{"formula": "CrAsO4", "sg": "Imma", "xc": "HSE06", "electronic contribution to the dielectric constant": 3.41, "index of refraction (n)": 1.85, "birefringence δ": 0.099, "optical reflectivity at photon energies below E_g": 0.089, "electronic contribution to the polarizability [Å³ per formula unit]": 8.16}
{"formula": "Au2BaS3SeSi", "sg": "P1", "xc": "HSE06", "electronic contribution to the dielectric constant": 5.80, "index of refraction (n)": 2.41, "birefringence δ": 0.209, "optical reflectivity at photon energies below E_g": 0.171, "electronic contribution to the polarizability [Å³ per formula unit]": 29.1}